Crystal, Symmetry, System, Functional, Result
AgHg2InS4, Cm, "(010) face, 10.3 Å thick film", HSE06, calculated band gap 1.76 eV
Co2FeAl, Fm-3m, "Sb substituting for Co, 1 in 16", PBEsol+DMFT, largest lasting moment of a d shell in the paramagnet 2.519 μB; largest instantaneous moment of a d shell 2.738 μB